First-principles data

orthorhombic copper zinc oxide Cu₂Zn₂O₃ (Cmc2₁) by r²SCAN -> cell volume per atom 12.1 Å^3/atom
CaSeO4 (C2/c) by r²SCAN -> cell volume per atom 11.0 Å^3/atom
monoclinic barium gold fluoride BaAuF₆ (C2/m) by r2SCAN+rVV10 -> cell volume per atom 14.9 Å^3/atom
monoclinic bismuth zirconium tin sulfide Bi₂ZrSnS₆ (P2₁/m) by r2SCAN+rVV10 -> cell volume per atom 23.4 Å^3/atom